## LaPd4Sn6, (001) film, about 10 Å thick (on the ordered crystal's own axes)
DFT-PBEsol results
remark: doubtful
mean density of states in a window of roughly ±0.2 eV centred on E_F: 0.404 states/eV per atom

## BaIrNiSi2 (I-4m2)
OFR2 results
mean density of states in a window of roughly ±0.2 eV centred on E_F: 0.528 states/eV per atom

## RbKN4 (C2/m), (010) surface, 8.9 Å film
DFT-HSE06 results
mean density of states in a window of roughly ±0.2 eV centred on E_F: 0.582 states/eV per atom

## FeCuAl (P4/nmm), (100) surface, 7.3 Å slab
DFT-HSE06 results
mean density of states in a window of roughly ±0.2 eV centred on E_F: 0.197 states/eV per atom
spin polarization near the Fermi level: 36.21 %
largest single-site spin moment (m_max): 3.094 Bohr magnetons